Computed values

According to SCAN, HgN3O6Tl (R3) has a mean electron mass of 0.42 electron masses.

At the HSE06 hybrid DFT level, C10H14O4Pt (P-1) (at 3 GPa) shows a mean electron mass of 1.71 electron masses.

At the WC level, AlAu2InTi2 (P-4m2) (remark: doubtful) shows a mean electron mass of 0.58 electron masses.

At the DFT (PBEsol) level, BiCsSr (P4/nmm) (at 3 GPa) shows a mean electron mass of 0.18 electron masses.

At the HSE06+D3 level, CdClI (P21/m) (+3.6% uniaxial strain along [001]) shows a mean electron mass of 0.32 electron masses.

According to mBJ, B2MgN4Si (I-42m) has a mean electron mass of 0.47 electron masses.

At the GLLB-SC level, Cd3Zn3Se5Te (P3m1) (+0.8% biaxial strain in the (0001) plane) shows a mean electron mass of 0.10 electron masses.

According to optB88-vdW, LiCdBr3 (C2/m) has a mean electron mass of 0.37 electron masses.